First-principles data

non-crystalline In-Zn oxide of metal composition In:Zn = 1:5, Zn atom (neighbours O at 1.95, 1.98 and 1.99 Å; H at 1.61 Å; nearest metal Zn at 2.82 Å; 1.61 Å from the defect) at interstitial H (charge -1; as H on metal; nearest metals Zn at 1.6 Å, Zn at 1.7 Å, Zn at 2.4 Å, Zn at 2.5 Å and In at 3.1 Å) by HSE06 on r2SCAN geometries (remark: such values missed their lab check; a learned potential made the glass; usually not the lowest form at this charge) → C_Q(⁶⁷Zn) -8.8 MHz, electric field gradient asymmetry parameter 0.38
non-crystalline Ga-Zn oxide of metal composition Ga:Zn = 1:1, H atom (neighbours Ga at 1.59 Å (which has 3 O), Zn at 2.18 Å (3 O); nearest O at 2.81 and 2.85 Å) at an O vacancy holding one H (charge -1; as H on metal; the missing O was bonded to 2 Ga and 1 Zn; nearest metals Ga at 1.9 Å, Zn at 2.1 Å, Ga at 2.6 Å, Zn at 3.0 Å and Zn at 3.1 Å) by HSE06 on r2SCAN geometries (remark: such values missed their lab check, which had only other elements; a learned potential made the glass; metals trap two of the electrons) → ²H C_Q 0.071 MHz, electric field gradient asymmetry parameter 0.09
clean Si0.5Ge0.5(100)-p(2×2) with buckled dimers, O atom (bonded to H and C) of intact adsorbed acetylacetone (enol), coverage = 0.82/nm2 by r2SCAN ΔSCF on r2SCAN+rVV10 geometries (remark: one random arrangement of the alloy) → binding energy Eb of the oxygen 1s level with respect to the vacuum level of the surface without adsorbates (calibrated to one measured line) 537.01 eV
gallium mononitride, N–Ge defect pair (N(i)–Ge(Ga)), total magnetic moment 2 μB for q = +2 and 1 μB for q = +1 by DD-r2SCAN (remark: the pair isn't bound at some charges; such values missed their lab check) → vertical emission energy for radiative electron capture at charge state +2 1.38 eV, vertical photoionisation energy for electron release from charge state +1 3.09 eV, vertical photoluminescence energy for hole capture at charge +1 0.60 eV, vertical optical transition energy for hole ionization at q = +2 2.31 eV
a-InGaZnO (In:Ga:Zn = 1:2:1), O atom (bonded to 1 In, 2 Ga and 1 Zn at 1.92 to 2.18 Å), pristine structure from quench run 8 by r2SCAN with semicore states (remark: such values missed their lab check; a learned potential made the glass) → C_Q (e²qQ/h) of ¹⁷O -1.26 MHz
(001) silicon with ZrO2 over an interlayer of SiO2, Zr atom (bonded to 6 O at 2.01 to 2.15 Å; bonded to the added O; 3.7 Å into the amorphous ZrO2 from the SiO2/ZrO2 interface nearest the channel's lower face) at interstitial O (charge -2; 3.2 Å into the amorphous ZrO2 from the SiO2/ZrO2 interface nearest the channel's lower face) in a stack by PBEsol ΔSCF on HSE06 geometries (remark: atoms' shifts narrowly missed their lab check; one small model of the interface; includes a wider rearrangement of the stack; a final state kept from drawing electrons into an empty level) → zirconium 3d binding energy minus its average over the interior of the amorphous ZrO2 lacking the defect -0.28 eV, Zr 3d core-level shift in the initial-state approximation, relative to the average for atoms inside the amorphous ZrO2 in the absence of the defect -0.36 eV, ΔBE(Zr 3d), final-state component, w.r.t. avg. BE inside defect-free a-ZrO2 0.08 eV
Mo(110) with no preadsorbed species, band of the skeletal bend at C bonded to two C, Mo and N (mixed with the Mo-C stretch of C bonded to two C, Mo and N; the highest in wavenumber of 3 such; one mode per cell) at the reacting site after the step aniline → NHPh* + H* (aniline dissociates at a bond to H), in-plane cell area of 1.1 nm² by r2SCAN+rVV10 (remark: the product may have lower forms) → weight of the assigned motion in the band 44 %
a-InGaZnO (In:Ga:Zn = 1:4:1), O atom (bonded to 2 Ga and 1 Zn; 3.89 Å from the defect) at an O vacancy (charge +2; the missing O was bonded to 2 Ga and 1 Zn; nearest metals Ga at 2.3 Å, Zn at 2.4 Å, Ga at 2.6 Å, Ga at 3.5 Å and Ga at 3.6 Å) by HSE06 on r2SCAN geometries (remark: such values missed their lab check; a learned potential made the glass) → C_Q (e²qQ/h) of ¹⁷O 5.20 MHz
amorphous In-Ga-Zn oxide (In:Ga:Zn = 4:1:1), In atom (neighbours O at 2.07, 2.14, 2.19, 2.25, 2.29, 2.37 and 2.55 Å; nearest metal In at 3.02 Å), defect-free, quenched sample 7 by r2SCAN ΔSCF (remark: not checked against measurements; a learned potential made the glass) → In 3d core-level shift (CLS) from the mean In binding energy in the pristine film -0.07 eV
theta-Al2O3 (C2/m), Ga on Al's site next to N on O's site, charge 0, spin 1/2, on the Al site with 4 O at a mean 1.77 Å and the O site with 3 Al at a mean 1.79 Å, about C1 symmetry by PBEsol on HSE06 geometries → total spin population on the Al atoms 0.00 electrons, total spin population on the Ga atoms 0.00 electrons, total spin population on the N atoms 0.78 electrons, total spin population on the O atoms 0.21 electrons
cubic yttrium sesquioxide (Ia-3, No. 206), Si–Al defect pair (Si(Y)–Al(Y)), charge +1, C1 symmetry, local vibrational mode: the 2nd highest of 5, mainly a stretch of O-Si by DFT (r2SCAN) (remark: its lab check passed, but had no case like this) → harmonic wavenumber 785 1/cm, harmonic wavenumber for ²⁸Si → ³⁰Si isotopic substitution at the Si atom of the defect 777 1/cm, ω_harm (¹⁶O→¹⁸O, one O at 1.69 Å from defect Si) 760 1/cm
Ir_Si defect 5.1 Å beneath the Si/Ti-terminated (0001) surface of Ti5Si3 by rev-vdW-DF2 (remark: this method missed its lab check on pure metals; run without spin, though it may be magnetic) → substitution energy of Ir for Si relative to bulk Ir and bulk Si 0.73 eV